First-principles data

vdW-DF3-opt1 predicts that ordered Hf0.5Zr0.5Mo2O8 in C2, monoclinic (under 10 GPa pressure) has a theoretical minimum direct energy gap of 2.927 eV.

GW (G0W0@PBEsol) predicts that α-Ga2O3 in R-3c has a theoretical minimum direct energy gap of 4.795 eV. Experimentally, it has a smallest direct gap of 5.3 eV (α (corundum)).

AM05 predicts that Ga6PAs5 in C2, monoclinic (+3% uniaxial deformation along [100]) has a theoretical minimum direct energy gap of 0.418 eV.

HSE06+D3 gives C4Cl4S3 in P-1, triclinic (under 3 GPa pressure) a theoretical minimum direct energy gap of 3.066 eV and a directionally averaged hole effective mass (harmonic mean) of 3.478 m_e.